Within DFT (r2SCAN), L10 AuPd is found to have an enthalpy of mixing ΔH$_{mix}$ with respect to pure Fm$\bar{3}$m gold and Fm$\bar{3}$m palladium of -97.83 meV/atom.